First-principles data

Formula, Symmetry, Method, Formation enthalpy [eV/atom]
NbAuLi, "Cmme, #67", r2SCAN, -0.24
PdGeS2Se, C2/m, rVV10, -0.39